[r2SCAN+rVV10] O-precovered Ru(0001) (0.25 ML, hcp sites, 2×2), surface Ru atom (bonded to 9 Ru, and to Cl of the adsorbate; 1.2 Å below the adsorbate-free surface's top heavy atom; one of 2 alike) beside intact adsorbed ZrCl4, surface coverage 0.99 nm⁻²: min. Ru-Ru bond distance = 2.59 Å, length of the longest ruthenium–ruthenium bond = 2.73 Å, d(Ru–Cl_ads) = 2.48 Å
[r2SCAN-D4//ωB97X-D3(BJ)] the gas-phase protolysis CoCp2 + HI → CoCpI + CpH (remark: the same calculation in ωB97M-V missed its lab check on activation energies): transition-state enthalpy at 298 K (relative to the separated reactants, doublet path, step 1 of 2) = 19.1 kJ/mol
[LAK on r2SCAN geometries] amorphous InGaZnO4, Ga atom (bonded to 4 O; 3.97 Å from the defect) at an O vacancy (charge +2; the missing O was bonded to 3 In and 1 Ga; nearest metals Ga at 2.2 Å, In at 2.2 Å, In at 2.3 Å, In at 2.6 Å and Ga at 3.4 Å) (remark: such values missed their lab check; a learned potential made the glass): nuclear quadrupole coupling constant C_Q of ⁷¹Ga = 18.2 MHz
[transition-state theory on optB88-vdW//r2SCAN+rVV10] amorphous Si3N4 with F and NH surface densities of 4.3 and 4.3 nm⁻², respectively, MoCl5 adsorbed, simulation cell cross-section 1.16 nm² (remark: not checked against measurements; one patch of a glass that a learned potential made; the slab has a lower form): Arrhenius E_a for molecular desorption at 250 °C = 0.91 eV, decadic logarithm of the molecular desorption rate constant in s⁻¹ at 150 °C = 6.8, decadic logarithm of the molecular desorption rate constant in s⁻¹ at 250 °C = 8.9, decadic logarithm of the molecular desorption rate constant in s⁻¹ at 350 °C = 10.3, decadic logarithm of the molecular desorption rate constant in s⁻¹ at 450 °C = 11.2
[HSE06-D3(BJ)//r2SCAN+rVV10 with a CCSD(T) cluster correction] Si(110), with one H on each top Si atom, etch step (*Si)(*SiH)SiF2 + HCl(g) → (*SiH)SiClF2 + *SiH (HCl breaking the Si-Si back bond; once the site has reacted with 1 HF), 1.25 nm² cell (remark: r2SCAN+rVV10 missed its lab check on barriers): activation energy from the adsorbed state = 2.18 eV, transition-state energy relative to the separated reactants = 1.97 eV, reverse activation energy = 3.49 eV
[transition-state theory with Eckart tunneling on PW6B95-D3(BJ)//ωB97X-D3(BJ)] gas-phase protolysis TiCpCl3 + HCOOH → Ti(HCOO)CpCl2 + HCl (remark: the same calculation in ωB97M-V missed its lab check on rates): log10 k at 100 °C (high-pressure limit, k in cm³ molecule⁻¹ s⁻¹) = -19.9, log10 k at 200 °C (high-pressure limit, k in cm³ molecule⁻¹ s⁻¹) = -19.0, log10 k at 300 °C (high-pressure limit, k in cm³ molecule⁻¹ s⁻¹) = -18.5, log10 k at 400 °C (high-pressure limit, k in cm³ molecule⁻¹ s⁻¹) = -18.0
[harmonic transition-state theory on RPBE//rev-vdW-DF2] AlH2(CH2CHCH2)* dissociation into AlH2* and CH2CHCH2* on the Al/Ir-terminated IrAl(110) surface (remark: a bond is so stretched that an adsorbate may be little more than its pieces; the barrier may be far too high, as the path may not begin at the reactant's lowest pose; an earlier saddle may be higher): log10 of the forward rate constant in s⁻¹ at 200 °C = -7.6, log10 of the forward rate constant in s⁻¹ at 300 °C = -4.3, log10 of the forward rate constant in s⁻¹ at 400 °C = -2.1, log10 of the reverse rate constant in s⁻¹ at 300 °C, per site at unit coverages = -3.6
[LAK on r2SCAN geometries] amorphous indium gallium zinc oxide with an atomic ratio of In:Ga:Zn = 1:1:2, O atom (bonded to 1 In and 3 Zn; 2.71 Å from the defect) at an O vacancy holding one H (charge -1; as H on metal; the missing O was bonded to 1 In, 1 Ga and 2 Zn; nearest metals Zn at 2.0 Å, Ga at 2.0 Å, In at 2.1 Å, Zn at 2.3 Å and Zn at 3.4 Å) (remark: such values missed their lab check; a learned potential made the glass; it may ionize in a larger cell; metals trap two of the electrons, and in HSE06 such forms are almost never as stable as charge +1): ¹⁷O quadrupolar coupling constant C_Q = 4.98 MHz